Calculated properties

r²SCAN+rVV10 predicts that a (100)-oriented W3Te2Se4 surface [C2/m, no. 12] has a specific surface energy of 0.16 J m⁻².
r2SCAN gives a (01-12)-oriented K4Li3Tl2Ga3F18 surface [P-3m1, no. 164] a specific surface energy of 0.45 J m⁻².
r2SCAN predicts that the (10-11) surface of Sr2Pt6Si [R-3m] has a specific surface energy of 1.02 J m⁻².
r2SCAN gives the (01-15) surface of ScCuSb [R3m] a specific surface energy of 1.03 J m⁻².